Computed values

- CuGaOS in P2_1/c, monoclinic, (001) face, 5.9 Å thick film: DFT (r2SCAN) computed E_g^dir 2.431 eV
- titanium niobium tungsten carbide TiNb2WC2 in Pm, monoclinic, nitrogen replacing carbon (next to 5 Nb and 1 Ti), 1 out of 8: DFT (r2SCAN) a 4.858 angstrom, unit-cell edge length b 3.064 angstrom, unit cell dimension c 10.67 angstrom, ⟨d_NN⟩ (dopant site, 6-fold coordination) 2.157 angstrom, relative variation of the volume per atom -0.574 %